DFT results

compound  case  functional  bond distance R(Zr–Cl) [Å]  adsorbate–surface Zr–N bond length [Å]  height above the topmost non-hydrogen atom of the adsorbate-free surface [Å]
pristine TiN(100)  Zr atom (bonded to 4 Cl, and to N of the surface) of intact adsorbed ZrCl4, coverage 0.86 per nm²  r²SCAN+rVV10  2.49  2.07  2.2